Calculated properties

HfSnO4 (P-421m), neutral Hf vacancy, 48-atom cell by PBE => net spin moment of the cell 3.922 μB, largest spin moment on one atom 0.447 μB
ferroelectric LiNbO3 (R3c), W-on-Nb substitution, 1 in 8 by PBE (remark: doubtful) => net spin moment of the cell 0.333 μB, largest spin moment on one atom 0.139 μB
alpha-GeTe (R3m), neutral Te-on-Ge antisite, 32-atom cell by PBEsol (remark: doubtful) => net spin moment of the cell 0.211 μB, largest spin moment on one atom 0.033 μB
Ge11Si (P3m1), neutral Ge vacancy (site 6 of 11), 48-atom cell by PBE0 (remark: doubtful) => net spin moment of the cell 0.001 μB
Sn2S3Se (P2/m), Bi-on-Se substitution, 1 in 4 by PBE+D3 (remark: doubtful) => net spin moment of the cell 0.255 μB, largest spin moment on one atom 0.096 μB
double perovskite Cs2NaLaCl6, Ca-on-Na substitution, 1 in 4 by revTPSS (remark: doubtful: the moment doesn't fit the electron count, so bands are partly filled on this k-mesh) => net spin moment of the cell 0.502 μB, largest spin moment on one atom 0.066 μB
CuCoAl2 (P4/mmm), neutral Co-on-Al antisite, 32-atom cell by LDA (remark: doubtful) => net spin moment of the cell 1.619 μB
FeScO3 (R32), neutral O vacancy (next to 2 Fe and 2 Sc), 40-atom cell by PBEsol => net spin moment of the cell 0.000 μB, largest spin moment on one atom 3.449 μB
Ge3Si (P63mc), neutral Ge vacancy (next to 1 Ge and 3 Si), 32-atom cell by SCAN (remark: doubtful) => net spin moment of the cell 0.111 μB, largest spin moment on one atom 0.017 μB
SbSBr (Pnma), As substituting for S, 1 in 8 by PBE+D4 (remark: doubtful: the moment doesn't fit the electron count, so bands are partly filled on this k-mesh) => net spin moment of the cell 0.856 μB, largest spin moment on one atom 0.301 μB
YScInN3 (I4mm), neutral N vacancy (next to 1 In, 4 Sc and 1 Y), 30-atom cell by AM05 (remark: doubtful) => net spin moment of the cell 0.084 μB, largest spin moment on one atom 0.013 μB
GeSi5N8 (I-4), neutral N vacancy (next to 1 Ge and 2 Si), 28-atom cell by r²SCAN => net spin moment of the cell 1 μB, largest spin moment on one atom 0.178 μB
half-Heusler ZrCoBi, neutral Bi-on-Co antisite, 24-atom cell by PBE (remark: doubtful) => net spin moment of the cell 0.008 μB
YScTa2O8 (P2), F substituting for O (next to 2 Ta and 1 Y), 6.25% F by PBE => net spin moment of the cell 1 μB, largest spin moment on one atom 0.167 μB
Mo2S3Se (P-3m1), Sb-on-Se substitution, 1 in 6 by r2SCAN+D3(BJ) (remark: doubtful: the moment doesn't fit the electron count, so bands are partly filled on this k-mesh) => net spin moment of the cell 0.873 μB, largest spin moment on one atom 0.125 μB
Ga6N5P (Cm), neutral Ga vacancy (site 2 of 6), 24-atom cell by LDA (remark: doubtful: the moment doesn't fit the electron count, so bands are partly filled on this k-mesh) => net spin moment of the cell 1.959 μB, largest spin moment on one atom 0.408 μB